sapphire (Al2O3), pair made of a Ca-on-Al substitution and a Cl-on-O substitution, charge +2, spin 1, about C1 symmetry, nucleus: O with 3 Al at 1.88 to 1.95 Å, 1 O at 2.13 Å and 1 Ca at 2.18 Å, 5.85 Å from the atom with the most spin; DFT-HSE06; isotropic ¹⁷O hyperfine constant A_iso: -33.5 MHz; axial component of the ¹⁷O hyperfine tensor, (A∥ − A_iso)/2: -37.1 MHz; nuclear quadrupole coupling constant of ¹⁷O: -7.16 MHz; ηQ: 0.32; ∫(ρ↑ − ρ↓) dV over the atom's Voronoi cell: 0.446 electrons; l = 0 projected spin population in the atom's PAW sphere: 0.011 electrons
aqueous oxidation of the Si-H bond of SiH(GeH3)2-H (a SiGe cluster model) by H2O2 with NH3, 3 more explicit waters, c(etchant) = 1 mol/L, etchant preassembled, oxidation in multiple steps; LC-ωPBE-D3(BJ)/SMD//B3LYP-D4 (remark: this method missed its lab check); overall free-energy barrier ΔG‡ (25 °C, largest climb from the reactants or any earlier minimum): 138.8 kJ/mol; lg(k/s⁻¹) per bond from Eyring theory at 25 °C and c(preassociated etchant) = 1 mol/L: -11.5
rutile SnO2 in P42/mnm, Zn on Sn's site, net spin 1 μB at charge -1 and 0 μB at charge -2; DFT-HSE06 (remark: such energies were too low in their lab check); vertical emission energy for radiative capture of an electron by the defect in charge state -1: 0.34 eV; vertical photoionisation energy for electron release from charge state -2: 2.42 eV; classical (Franck-Condon) emission energy for radiative hole capture at charge -2: 0.44 eV; vertical excitation energy from the VBM to the defect level, initial charge state -1: 2.52 eV
gaseous WF5(NHMe), name: pentafluoro(methylamido)tungsten; G0W0@ωB97X-D3(BJ)//ωB97X-D3(BJ) (remark: not checked against measurements); binding energy of occupied level 7, counted from the highest, with levels of like energy grouped: 15.9 eV; binding energy of occupied level 8, counted from the highest, with levels of like energy grouped: 16.0 eV; binding energy of occupied level 9, counted from the highest, with levels of like energy grouped: 16.3 eV; binding energy of occupied level 10, counted from the highest, with levels of like energy grouped: 16.3 eV; binding energy of occupied level 11, counted from the highest, with levels of like energy grouped: 17.1 eV; binding energy of occupied level 12, counted from the highest, with levels of like energy grouped: 17.3 eV
amorphous GaZnO_x (Ga/Zn = 2/1), O atom (bonded to 3 Ga; 2.37 Å from the defect) at interstitial H (charge -1; as a hydroxyl; nearest metals Zn at 2.2 Å, Zn at 2.5 Å, Ga at 2.5 Å, Ga at 2.7 Å and Ga at 2.7 Å); HSE06 on r²SCAN geometries (remark: such values missed their lab check; a learned potential made the glass; the structure isn't a minimum in HSE06; metals trap two of the electrons; includes a lasting rearrangement of the glass); C_Q(¹⁷O): 5.24 MHz
short-circuited W(110)/Hf0.5Zr0.5O2(001)/W(110) capacitor with a polar Pca2_1 film, 8-cation-plane ordered-alloy film, bcc W electrodes strained to the film's in-plane lattice, abrupt monodomain model, P referenced to cubic fluorite, top electrode's interfacial plane replaced by Ti, polarization directed away from the top interface; TASK on r²SCAN+rVV10 geometries (remark: not checked against measurements); out-of-plane electric field in the film (negative when opposite to the polarization): 5.5 MV/cm
the aqueous cleavage of the Ge-Ge bond of Ge(OH)2F-GeH3 (a cluster model of germanium) by OH⁻, 3 further explicit waters, etchant at 1 mol/L, associative path; ωB97M-V/SMD//B3LYP-D4 (remark: this method missed its lab check); ΔG of the reactant complex vs. separated reactants (25 °C): 0.3 kJ/mol; ΔG(separated reactants → TS1) for Ge-O formation with 2 H transfers at 25 °C: 20.3 kJ/mol; free energy of intermediate 1 (adduct) at 25 °C with respect to the separated reactants: -17.7 kJ/mol; G(TS2) − G(separated reactants) for the Ge–Ge bond-breaking step at 25 °C: 72.1 kJ/mol; G(INT2) − G(separated reactants) at 25 °C (bond broken, new group on the center): 64.6 kJ/mol; relative Gibbs energy of the third transition state (Ge-O bond formation, 25 °C, separated reactants = 0): 66.8 kJ/mol
HfZrO4 in Pc, La on Hf's site next to Ti on Hf's site, an ordered alloy, in its lowest form at each charge; DD-r²SCAN (remark: the pair may not be bound; the supercell may bias an open shell's anisotropy; not checked against measurements); linear strain dependence of the formation energy under in-plane biaxial tension on (001), defect charge -2, Fermi level pinned at the valence band edge: -242 meV/%; first derivative of the defect formation energy with respect to tensile strain, [100] uniaxial stress, q = -2, Fermi level pinned at the top of the valence band: -33 meV/%
Mo3Si in Pm-3n, cubic, interstitial Be atom; DFT-r2SCAN; Bader charge on Be: 1.25 e; magnetic moment on the Be atom: 0 μ_B; trace of the relaxation volume tensor: 11.4 Å3; shortest beryllium-molybdenum distance: 2.01 Å; shortest beryllium-silicon distance: 2.23 Å
tetragonal (P42/nmc) ZrO2 with Mg on 3.12% of the cation sites and Nb on 6.25% of the cation sites, stress-free, one quasi-random Zr29Nb2MgO64 cell; HSE06 on r²SCAN+rVV10 geometries (remark: the same calculation in r2SCAN+rVV10 missed its lab check); total energy relative to the ferroelectric orthorhombic phase (Pca21): 21.9 meV per formula unit
excess Rh atom in BPSG with B:P:Si = 3:2:14, q = +1, EF = Eg/2 above the VBM, average of the lowest-energy sites of all cells; r²SCAN+rVV10 on r²SCAN geometries (remark: not checked against measurements; the glass is a bond-switching model); solution energy relative to bulk Rh: 3.01 eV; solution energy relative to a free Rh atom: -2.78 eV
O4SiZr in I41/amd, tetragonal, pair made of a La-on-Zr substitution and a vacant O site, Q = -2, S = 1/2, point group ~Cs; DFT-HSE06; combined contribution of all lanthanum atoms to the net spin magnetisation: 0.10 electrons; combined contribution of all oxygen atoms to the net spin magnetisation: 0.22 electrons; combined contribution of all silicon atoms to the net spin magnetisation: 0.12 electrons; combined contribution of all zirconium atoms to the net spin magnetisation: 0.56 electrons